Computed values

We ran RPBE on a Ti₂CO(112̄0) slab in R3̄m (d_slab = 7.5 Å) (remark: doubtful: it includes the strain energy of another functional's geometry) and found that its γ_surf is 2.58 J m-2. When BiLiO₃ in R3̄ is calculated with rSCAN, the harmonic average of the effective mass of holes over crystal directions is 3.042 m_0. When ordered Sn₀.₅Ge₀.₅Te in Pmn2₁ is calculated with rev-vdW-DF2, the density of states within about 0.4 eV of the Fermi energy is 0.101 states/eV per atom. We ran GGA-PBE on MgLa6Pb in P1 and found that its density of states within about 0.4 eV of the Fermi energy is 1.341 states/eV per atom. We ran DFT-LDA on a MoSi₂C₃(010) slab in Imm2 (d_slab = 19.3 Å) (remark: doubtful: it includes the strain energy of another functional's geometry) and found that its γ_surf is 1.70 J m-2. We ran rVV10 on Sc2Ge2Se3S2 in P-3m1 and found that its heat of formation is -1.10 eV atom⁻¹. We ran GGA-PBE on a rutile IrO₂(001) slab (d_slab = 8.0 Å) and found that its density of states within about 0.2 eV of the Fermi energy is 0.887 states/eV per atom. When a neutral Si vacancy defect (next to 4 Ni, 2 Pt and 2 Si) in NiPtSi₂ in Pmc2₁ (32 atoms per supercell) is calculated with RPBE, the density of states within about 0.4 eV of the Fermi energy is 0.257 states/eV per atom. We ran GGA-PBE on ReMnHg₂O₆ in Fm3̄m (remark: not the ground state) and found that its density of states within about 0.4 eV of the Fermi energy is 0.395 states/eV per atom, its spin polarisation near the Fermi level is 33.41 %, its maximum phonon frequency at Γ (simulation cell) is 698.8 cm-1 and its highest spin magnetic moment among all atomic sites is 3.361 Bohr magnetons. We ran PET-OMat-S (machine-learned potential) on a sheet of Mo3WTe8 (remark: doubtful: the cell and its end members may not have kept one structure) and found that its ΔE_mix vs. isostructural 2D MoTe₂ and 2D WTe₂ is -0.903 meV per atom. When a P-for-C substitution in ordered Ta₀.₅Nb₀.₅C in P6̄m2 (dopant: P, 12.5%) is calculated with GGA-PBE, the cell parameter a is 3.160 Å, the unit cell dimension c is 5.484 Å, the average distance from the dopant site to its 6 nearest neighbors is 2.434 Å and the change in average atomic volume is 5.750 %. We ran GGA-PBEsol on InLiF₄ in Pbcn and found that its calculated direct band gap is 4.139 eV.